Calculated properties

RPBE gives Si-site Ni at the (131) twin boundary in the C54 phase of TiSi2 (one solute atom per 0.73 nm², with a the shortest axis and c the longest) (remark: not checked against measurements) a Rice-Wang ΔW_sep per solute, no solute migration to a better surface site after cleavage (< 0 embrittling) of 0.55 eV.
harmonic transition-state theory on RPBE//rev-vdW-DF2 predicts that the reaction AlH3(N(CH3)3)* → AlH2(N(CH3)3)* + H* on Ru(0001) precovered with 11.8 F per nm² (1.02 nm² cell) (remark: the saddle has no imaginary mode on a rigid slab; any barrier to entering the layer is left out; the saddle is mainly another motion than the bond's breaking; may be too fast, as any rise to the separated fragments isn't counted) has a decadic logarithm of the reactive sticking coefficient at 300 °C in the absence of blocking by the layer of 0.0.
binary-encounter-Bethe (BEB) theory on G0W0 levels//ωB97X-D3(BJ) predicts that gaseous SeH(OiPr) (name: hydrido(isopropoxo)selenium) (remark: not checked against measurements) has an electron impact energy at maximum σ_ion of 72 eV.
HSE06 hybrid DFT gives Ga on Al's site next to Y on Al's site in α-Al2O3 (R-3c) (charge +1, spin 1/2, about C1 symmetry, nucleus: Ga with 5 O at 1.84 to 2.10 Å, part of the defect, 2.44 Å from the atom with the most spin) (remark: the isotropic part lacks core polarization) a ⁶⁹Ga A-tensor eigenvalue of least magnitude of -43.8 MHz, an intermediate-magnitude principal value of the ⁶⁹Ga hyperfine tensor of -46.1 MHz and a gallium-69 hyperfine parameter along the principal axis of strongest coupling of -47.7 MHz.
HSE06 hybrid DFT predicts that Mg on Ga's site next to Mn on Ga's site in wurtzite GaN (P63mc) (charge -1, spin 2, about Cs symmetry, nucleus: Ga with 4 N at 1.92 to 1.96 Å, 3.18 Å from the atom with the most spin, mean of 2 alike) (remark: the isotropic part lacks core polarization) has an isotropic hyperfine parameter a(⁶⁹Ga) of 25.5 MHz and a ⁶⁹Ga anisotropic hyperfine parameter b (A∥ = a + 2b) of 1.56 MHz.
DD-RSH-CAM gives the K interstitial (K_i) in HZO (P-1) (an ordered alloy) (remark: a lower state may be missing; the carriers may be the host's own; a further charge may be stable; this method missed its lab check) an upper limit of the stable charge-state range of 1 e and a lowest stable charge state q of 0.00 e.
HSE06 on r2SCAN geometries gives a Zn atom (bonded to 3 O; 3.65 Å from the defect) at an O vacancy (charge +2; the missing O was bonded to 2 Ga and 1 Zn; nearest metals Ga at 1.4 Å, Zn at 2.2 Å, Ga at 2.5 Å, Zn at 2.7 Å and Zn at 2.8 Å) in amorphous In-Ga-Zn-O (In:Ga:Zn = 2:1:3) (remark: such values missed their lab check; a learned potential made the glass; includes a lasting rearrangement of the glass) an electric quadrupole interaction constant C_Q(⁶⁷Zn) of 54.6 MHz.
DD-RSH-CAM predicts that Ga on Ge's site in Ge4SeS3 (P-1) (an ordered alloy, on the 2i site with 3 S neighbours at a mean 2.44 Å) (remark: this method missed its lab check) has an upper limit of the stable charge-state range of 1 e and a lowest stable charge state q of -1 e.
G0W0@ωB97X-D3(BJ)//ωB97X-D3(BJ) gives gaseous PH2(NH2) (name: aminophosphine) a binding energy of occupied level 1 counted down from the HOMO, degenerate levels counted once of 9.9 eV, a binding energy of occupied level 2 counted down from the HOMO, degenerate levels counted once of 10.3 eV, a binding energy of occupied level 3 counted down from the HOMO, degenerate levels counted once of 13.8 eV, a binding energy of occupied level 4 counted down from the HOMO, degenerate levels counted once of 15.0 eV and a binding energy of occupied level 5 counted down from the HOMO, degenerate levels counted once of 17.4 eV.
detailed balance with unit sticking on optB88-vdW//rev-vdW-DF2 gives CO adsorbed on Al/Cu-terminated η2-CuAl(001) (axes b < c < a) (remark: the same calculation in rev-vdW-DF2 missed its lab check on binding energies) a common logarithm of the desorption rate coefficient k_des in s⁻¹ at 200 °C of 7.3, a common logarithm of the desorption rate coefficient k_des in s⁻¹ at 300 °C of 8.7 and a common logarithm of the desorption rate coefficient k_des in s⁻¹ at 400 °C of 9.6.
DFT (PBEsol) predicts that the band of the bend of IrH bonded to 9 Ir (the lower in wavenumber of 2 such; 3 modes per cell) at the reacting site after the step H2 → H* + H* (H2 dissociates at a bond to H) on pristine Ir(111) (1.0 nm² cell) (remark: not checked against measurements; the product may have lower forms) has an infrared intensity per cell for polarization perpendicular to the surface of 0.0 km/mol.
r2SCAN meta-GGA gives an O atom (bonded to 1 In, 1 Ga and 1 Zn; 3.94 Å from the defect) at an O vacancy holding one H (charge -1; as H on metal; the missing O was bonded to 3 In; nearest metals In at 1.9 Å, In at 2.0 Å, In at 2.4 Å, In at 3.0 Å and Ga at 3.5 Å) in amorphous In-Ga-Zn-O (In:Ga:Zn = 3:2:1) (remark: not checked against measurements; a learned potential made the glass; metals trap two of the electrons, and in HSE06 such forms are almost never as stable as charge +1; without the cell's charged background, about 0.2 eV higher per unit of positive charge; with the core hole its sign may differ) an O 1s XPS binding energy shift (initial-state approximation) referenced to the mean of all O sites in the defect-free film of -0.74 eV and an O 1s BE shift (initial state only, same atom, defective minus pristine) of -0.07 eV.
PBEsol on rescaled r2SCAN geometries gives one argon atom introduced into the amorphous WSi2 structure (in one cell, at the highest saddle of the easiest endless path, with nearby atoms W 2.53, Si 2.72, Si 2.76, W 2.78 Å away, without zero-point energy) (remark: not checked against measurements; a site's energy may be too low, if the glass itself settled; a most stable site has a host atom moved to another place, and a lower one may have been missed; for H in metallic glasses such barriers are mostly above the measured ones; a learned potential made the glass) a diffusion barrier of 4.16 eV.
r2SCAN+rVV10//rev-vdW-DF2 gives the reaction Al(CH3)3* → Al(CH3)2* + CH3* on Al-terminated γ-TiAl(110) precovered with 6.6 I per nm² (1.37 nm² cell) (remark: the same calculation in rev-vdW-DF2 missed its lab check on clean surfaces' barriers; the saddle has no imaginary mode on a rigid slab; the surface itself rearranges; the layer rearranges into a higher form than its reference, and a lower one may exist; may include a further rebuilding of the surface; getting through the layer probably has a higher barrier; the slab's lower magnetic state isn't used; it binds differently on the clean surface) a change in transition-state energy from the clean surface, with both energies relative to the gas of 2.08 eV.
harmonic transition-state theory on r2SCAN+rVV10//rev-vdW-DF2 predicts that the reaction HCOOH* → HCOO* + H* on Mo(110) precovered with 2.9 (CH3)3CN per nm² (1.75 nm² cell) (remark: the same calculation in rev-vdW-DF2 missed its lab check on clean surfaces' barriers) has a lg(k_fwd/s⁻¹) at 200 °C of 10.0, a lg(k_fwd/s⁻¹) at 300 °C of 10.5, a lg(k_fwd/s⁻¹) at 400 °C of 10.9 and a log10 of the site-normalized backward rate constant in s⁻¹ at unit coverages, 300 °C of -3.5.
r2SCAN on HSE06 geometries predicts that a Cr-on-Si substitution (Cr_Si) in sinoite (disilicon dinitride oxide) (charge +1, spin 1/2, about C1 symmetry) has a combined contribution of all chromium atoms to the net spin magnetisation of 1.06 electrons, a combined contribution of all nitrogen atoms to the net spin magnetisation of -0.11 electrons, a combined contribution of all oxygen atoms to the net spin magnetisation of 0.01 electrons and a combined contribution of all silicon atoms to the net spin magnetisation of 0.04 electrons.